Simulation summary

When an additional ruthenium atom in the amorphous TiO2 matrix (mean over the most stable site of each cell) is calculated with r2SCAN+rVV10 on r2SCAN geometries (remark: not checked against measurements; a learned potential made the glass; a charge between them is left out, as it didn't stay on the guest), the E(0/2+) - E_VBM is 2.62 eV.

We ran hybrid DFT (HSE06) on the Sb_Si-C_i associate in Si (charge 0, spin 1/2, about Cs symmetry, nucleus: Si with 1 C at 1.77 Å and 2 Si at 2.29 Å, with the most spin) (remark: the isotropic part lacks core polarization) and found that its Fermi-contact hyperfine coupling a for silicon-29 is -124 MHz and its ²⁹Si anisotropic hyperfine parameter b (with A∥ = a + 2b) is -41.9 MHz.

When the point defect Y_Al in B2 RuAl is calculated with RPBE (remark: not checked against measurements), the one third of the trace of the isotropic elastic dipole tensor, Tr(P)/3 (positive if the defect expands the lattice) is 15.6 eV.

When an F atom (in FS; bonded to S) of reacted SF6 (split into FS (on W) and 5 × F (on W)) on bare (110)-oriented tungsten surface (coverage 0.88 × 10¹⁴ cm⁻²) is calculated with r2SCAN on r2SCAN+rVV10 geometries (remark: other products may be lower), the ground-state Bader charge of F is -0.60 e, the F Bader charge (core-hole state, incl. hole charge) is 0.00 e and the change in adsorbate Bader electron population from the ground state to the core-hole state (overestimates electron transfer) is 0.84.